Y4BS3 (Cmmm) by r2SCAN -> density ρ 4.580 g cm⁻³, mean nearest-neighbour (NN) spacing 2.681 Å, unit cell dimension a 7.860 Å, b-axis lattice constant 11.02 Å, unit-cell edge length c 3.874 Å, mean bond length at the S site for 6-fold coordination 2.808 Å
Ba4Mo2S5O3 (C2/m) by r2SCAN -> density ρ 5.336 g cm⁻³, mean nearest-neighbour (NN) spacing 2.494 Å, unit cell dimension a 6.105 Å, b-axis lattice constant 15.96 Å, unit-cell edge length c 6.106 Å, conventional unit cell angle β 96.46 deg
NbSnTeS2Se (Cm) by r2SCAN+D3(BJ) -> density ρ 5.159 g cm⁻³, mean nearest-neighbour (NN) spacing 2.547 Å, unit cell dimension a 12.59 Å, b-axis lattice constant 7.342 Å, unit-cell edge length c 9.072 Å, conventional unit cell angle β 132.2 deg
Ag4Hf2S4TeSe (Cm) by HSE06 -> density ρ 6.373 g cm⁻³, mean nearest-neighbour (NN) spacing 2.496 Å, unit cell dimension a 19.83 Å, b-axis lattice constant 3.907 Å, unit-cell edge length c 7.561 Å, conventional unit cell angle β 92.14 deg
Ta3NbW3 (Amm2) by r2SCAN -> density ρ 16.54 g cm⁻³, mean nearest-neighbour (NN) spacing 2.778 Å, unit cell dimension a 4.558 Å, b-axis lattice constant 4.559 Å, unit-cell edge length c 22.94 Å, mean bond length at the Ta site for 14-fold coordination 3.004 Å
NbV3Cr2Co2 (I4mm) by r2SCAN (remark: doubtful) -> density ρ 7.537 g cm⁻³, mean nearest-neighbour (NN) spacing 2.528 Å, unit cell dimension a 4.197 Å, unit-cell edge length c 11.70 Å, mean bond length at the V site for 14-fold coordination 2.721 Å, mean bond length at the Nb site for 14-fold coordination 2.748 Å
ordered Ba0.5Sr2.5InGaSn2 (C2) by r2SCAN -> density ρ 5.047 g cm⁻³, mean nearest-neighbour (NN) spacing 3.015 Å, unit cell dimension a 6.790 Å, b-axis lattice constant 20.34 Å, unit-cell edge length c 6.789 Å, conventional unit cell angle β 95.07 deg
Co3OsGa (Cm) by PBEsol -> density ρ 12.67 g cm⁻³, mean nearest-neighbour (NN) spacing 2.454 Å, unit cell dimension a 7.996 Å, b-axis lattice constant 3.559 Å, unit-cell edge length c 5.648 Å, conventional unit cell angle β 134.6 deg